Computed values

The reaction O-H* + SiMe3Cl → O-SiMe3* + HCl (SiMe3Cl = chlorotrimethylsilane) on methylated amorphous SiO2 with 2.8 Si-CH3/nm² and 1.4 OH/nm² (model of SiOCH) (1.45 nm² surface unit cell, gas-phase pressure of 10 Pa) was studied in transition-state theory on HSE06-D3(BJ)//r²SCAN+rVV10 (remark: not checked against measurements; one patch of a glass that a learned potential made; the slab may have a lower form), where its Arrhenius activation energy for product desorption into the gas phase at 250 °C equals 0.28 eV and its log10 k_des (k_des in s⁻¹) for the gaseous product at 250 °C equals 12.2.
Within r²SCAN+rVV10, pyridine adsorbed on Ru(0001), with a full layer of H in fcc hollows (molecular adsorbate, areal density 0.99 nm⁻²) is found to have a surface deformation energy of 0.00 eV, a deformation energy of the adsorbate of 0.00 eV, an interaction energy between the distorted adsorbate and distorted surface of -0.53 eV and a nonlocal vdW term of the adsorption energy of -0.40 eV.
Within transition-state theory on r²SCAN+rVV10, H2 adsorbed on clean Cu(111) surface (A = 0.88 nm² per cell) is found to have a lg(A/s⁻¹) for desorption of the undissociated molecule, T = 250 °C of 11.4, a log10(k_des/s⁻¹) for molecular desorption at 150 °C of 11.9, a log10(k_des/s⁻¹) for molecular desorption at 250 °C of 11.8, a log10(k_des/s⁻¹) for molecular desorption at 350 °C of 11.7 and a log10(k_des/s⁻¹) for molecular desorption at 450 °C of 11.7.
Within B2GP-PLYP-D3(BJ)//ωB97X-D3(BJ), gaseous Cu(acac)(OH2) (name: (acetylacetonato)(aqua)copper) (remark: not checked against measurements; the double hybrid and the other functionals disagree; a structure keeps a stray imaginary mode) is found to have a first adiabatic ionization energy of 7.36 eV.